DFT results

With DFT (r2SCAN), we obtain for Nb3TaTiMo2 (R-3m, no. 166) (2:2 superlattice) a density of states within about 0.4 eV of the Fermi level of 1.015 states/eV per atom.
Calculations on bcc palladium with TPSS yield a density of states within about 0.4 eV of the Fermi level of 1.235 states/eV per atom.
Calculations on Cu3Li (Pm-3m, no. 221) with LAK yield a density of states within about 0.4 eV of the Fermi level of 0.286 states/eV per atom.
Calculations on BaSrNi2S6 (P-3m1, no. 164) (2:2 superlattice) with DFT (LDA) (remark: doubtful: the average over energy may be far from the value at the Fermi level itself, and can even change the other way) yield a density of states within about 0.4 eV of the Fermi level of 0.534 states/eV per atom.
With DFT (PBEsol), we obtain for Ti6GeSb (Amm2, no. 38) (1:1 superlattice) a density of states within about 0.4 eV of the Fermi level of 1.008 states/eV per atom.
With DFT (PBEsol), we obtain for NbNiPt (Pmmm) (1 + 1 superlattice) a density of states within about 0.4 eV of the Fermi level of 0.694 states/eV per atom.
Calculations on AuMnS2 (P2/c, no. 13) with DFT (r2SCAN) yield a density of states within about 0.4 eV of the Fermi level of 0.450 states/eV per atom, a spin polarisation near the Fermi level of -22.40 % and a largest spin moment on one atom of 2.411 μB.
Calculations on TiGe (Pnma) with DFT (PBEsol) yield a density of states within about 0.4 eV of the Fermi level of 0.430 states/eV per atom.
Calculations on MoPtSi (Pnma, no. 62) with r2SCAN+SOC yield a density of states within about 0.4 eV of the Fermi level of 0.578 states/eV per atom.
With r2SCAN-L, we obtain for CrB-type vanadium monoboride (Cmcm, no. 63) a density of states within about 0.4 eV of the Fermi level of 0.327 states/eV per atom.
With DFT (PBEsol), we obtain for FeCo4 (I4/m, no. 87) (remark: doubtful) a density of states within about 0.4 eV of the Fermi level of 1.142 states/eV per atom and a spin polarisation near the Fermi level of -46.24 %.
With TASK, we obtain for Pt4CoNi (P4/mmm, no. 123) (1:1 superlattice) a density of states within about 0.4 eV of the Fermi level of 0.900 states/eV per atom, a spin polarisation near the Fermi level of -60.63 % and a largest spin moment on one atom of 2.288 μB.
Calculations on ZrSnS2TeSe (Pm, no. 6) (2:2 superlattice) with HSE06+D3(BJ) yield a density of states within about 0.4 eV of the Fermi level of 0.135 states/eV per atom.
With hybrid DFT (HSE06), we obtain for ZrNbMo2Si2 (Pmn2_1, no. 31) a density of states within about 0.4 eV of the Fermi level of 0.454 states/eV per atom.
With revTPSS, we obtain for TaNbPd2 (Pmma) (1 + 1 superlattice) a density of states within about 0.4 eV of the Fermi level of 0.713 states/eV per atom.
Calculations on MoNi3Cu4 (P-4m2, no. 115) with r2SCAN+rVV10 yield a density of states within about 0.4 eV of the Fermi level of 0.806 states/eV per atom, a spin polarisation near the Fermi level of 14.92 % and a largest spin moment on one atom of 0.736 μB.
Calculations on PdPtIn3Ga (Cmme, no. 67) (1:1 superlattice) with DFT (PBEsol) (remark: doubtful) yield a density of states within about 0.4 eV of the Fermi level of 0.348 states/eV per atom.
Calculations on Ti6InSn (Pmm2, no. 25) (1:1 superlattice) with MS-B86bl yield a density of states within about 0.4 eV of the Fermi level of 1.049 states/eV per atom.
With r2SCAN+SOC, we obtain for VMoGe4 (Cmmm, no. 65) (1:1 superlattice) a density of states within about 0.4 eV of the Fermi level of 0.367 states/eV per atom.
With rev-vdW-DF2, we obtain for TiMoCu (P4/nmm) a density of states within about 0.4 eV of the Fermi level of 0.595 states/eV per atom.
Calculations on AgHgAlGaO4 (P3m1) (1 + 1 superlattice) with hybrid DFT (HSE06) yield a density of states within about 0.4 eV of the Fermi level of 0.239 states/eV per atom.
Calculations on ordered ZnSe0.5S0.5 (P4/mmm, no. 123) (1:1 superlattice) with DFT (LDA) yield a density of states within about 0.4 eV of the Fermi level of 0.296 states/eV per atom.
With DFT (LDA), we obtain for Po3P2 (R-3m, no. 166) (remark: doubtful) a density of states within about 0.4 eV of the Fermi level of 0.314 states/eV per atom.
With DFT (PBEsol), we obtain for Ti2Co2SiGe (P2_1/m, no. 11) (2:2 superlattice) a density of states within about 0.4 eV of the Fermi level of 0.769 states/eV per atom.
Calculations on Ca2Pd2Ga (Fdd2) with GAM yield a density of states within about 0.4 eV of the Fermi level of 0.477 states/eV per atom.
Calculations on PdCuTe2Se2 (P2/m, no. 10) (3:3 superlattice) with hybrid DFT (HSE06) yield a density of states within about 0.4 eV of the Fermi level of 0.381 states/eV per atom.
Calculations on SrNiRuSiGe (Imm2, no. 44) (1:1 superlattice) with TPSS yield a density of states within about 0.4 eV of the Fermi level of 0.428 states/eV per atom.
With HSEsol, we obtain for Ca2Ga4SnGe (Cmmm, no. 65) a density of states within about 0.4 eV of the Fermi level of 0.342 states/eV per atom.
Calculations on In3Ga3As2Sb4 (C222, no. 21) (2:2 superlattice) with HSE12 yield a density of states within about 0.4 eV of the Fermi level of 0.338 states/eV per atom.
With OFR2, we obtain for BaRh3Pb2 (P6/mmm, no. 191) a density of states within about 0.4 eV of the Fermi level of 0.497 states/eV per atom.
With HSEsol, we obtain for TiTaRuCo3 (R3m, no. 160) a density of states within about 0.4 eV of the Fermi level of 0.844 states/eV per atom.
Calculations on Au6CuPdIn2 (P3m1, no. 156) (1:1 superlattice) with DFT (LDA) yield a density of states within about 0.4 eV of the Fermi level of 0.365 states/eV per atom.